According to r²SCAN, Zr6In2N (space group Fm-3m) (remark: the magnetic order is undecided) has a magnetic moment per atom of 0.11 Bohr magnetons per atom.

At the r2SCAN0 level, Mo<sub>10</sub>Na<sub>6</sub>O<sub>33</sub> (space group P-1) shows a magnetic moment per atom of 0.00 Bohr magnetons per atom.

According to r²SCAN, Al<sub>6</sub>PtBa (space group P4/mmm) has a magnetic moment per atom of 0.00 Bohr magnetons per atom.

According to HSE06+D3, Al<sub>2</sub>BaTe<sub>4</sub> (space group P4/nbm) has a magnetic moment per atom of 0.00 Bohr magnetons per atom.

At the HSE level, V<sub>8</sub>InMg<sub>7</sub>O<sub>16</sub> (space group P-1) shows a magnetic moment per atom of 0.00 Bohr magnetons per atom.

According to r2SCAN+U, Fe<sub>2</sub>MgSb<sub>2</sub>O<sub>9</sub> (space group Pnma) has a magnetic moment per atom of 0.00 Bohr magnetons per atom.

According to r²SCAN, Fe<sub>2</sub>Bi<sub>5</sub>O<sub>12</sub> (space group C2/m) has a magnetic moment per atom of 0.00 Bohr magnetons per atom.

According to r²SCAN, Fe<sub>2</sub>PrGeC (space group Cmcm) (remark: 4f moments left out) has a magnetic moment per atom of 0.00 Bohr magnetons per atom.

According to r²SCAN, Hf<sub>2</sub>RbSb<sub>3</sub>O<sub>12</sub> (space group R-3c) has a magnetic moment per atom of 0.00 Bohr magnetons per atom.

At the r²SCAN level, Cu5Al5Pb2 (space group Cmmm) shows a magnetic moment per atom of 0.00 Bohr magnetons per atom.

According to r²SCAN, Cd<sub>3</sub>Rh<sub>4</sub>Sc (space group I4/mmm) has a magnetic moment per atom of 0.00 Bohr magnetons per atom.

According to r²SCAN, Mg2Co5B4 (space group Fmmm) (remark: the magnetic order is undecided) has a magnetic moment per atom of 0.07 Bohr magnetons per atom.